Calculated properties

Within HSE12s, HfTe [P$\bar{6}$m2, no. 187] is found to have a computed E$_{gap}$ of 0.00 eV. Within HSE06, Y$_{3}$Lu$_{3}$Al$_{2}$O$_{2}$ [Fmmm, no. 69] is found to have a computed E$_{gap}$ of 0.00 eV. Within HSE06, TiSi$_{2}$C$_{3}$ [P3m1, no. 156] is found to have a computed E$_{gap}$ of 1.96 eV. Al$_{2}$NP [Pmm2, no. 25] was studied in SCAN, where its computed E$_{gap}$ equals 0.00 eV. Within DD-r²SCANH, SrCO$_{3}$ [R3m, no. 160] ((11$\bar{2}$0) plane strained biaxially by -1.5%) is found to have a computed E$_{gap}$ of 8.31 eV. YHfZr$_{2}$N [P4/mmm, no. 123] was studied in HSE06, where its computed E$_{gap}$ equals 0.00 eV. Within r²SCAN+rVV10, GaAl$_{3}$N$_{3}$P [P3m1, no. 156] is found to have a computed E$_{gap}$ of 0.00 eV. Within LDA, Sr$_{2}$NiCuSb$_{2}$ [P$\bar{6}$m2, no. 187] (+2.4% biaxial strain in (0001), no Poisson relaxation) is found to have a computed E$_{gap}$ of 0.00 eV. Li$_{2}$MgSnTe$_{4}$ [P2/m, no. 10] was studied in LDA, where its computed E$_{gap}$ equals 0.00 eV. Within r2SCAN, Fe6Ni3SiGe2 [Imm2] is found to have a computed E$_{gap}$ of 0.00 eV. Within GW (G0W0@r²SCAN), ordered In$_{0.25}$Ga$_{0.5}$Al$_{0.25}$Sb [P$\bar{4}$2m, no. 111] ((001) plane strained biaxially by +1%) is found to have a computed E$_{gap}$ of 0.69 eV. CdCN2 [R-3m] (+1.6% biaxial strain in the (11-20) plane, other dimensions held) was studied in DD-RSH-CAM, where its computed E$_{gap}$ equals 4.26 eV.